DFT results

Within rev-vdW-DF2, an ordered monolayer of the phosphonic acid C12H27O3P (R-PO(OH)2 → RPO3* + H2, R = dodecyl) on bare Cu(100) (3.94 molecules per nm², 1 per cell) (remark: not checked against measurements) is found to have a ΔE_rxn per molecule (vs uncoated surface + gas, negative if favourable) of -2.20 eV, an areal reaction energy ΔE/A (uncoated surface and gas as reference, ΔE < 0 favorable) of -8.7 eV/nm² and a bare-surface work function Φ0 of 4.82 eV.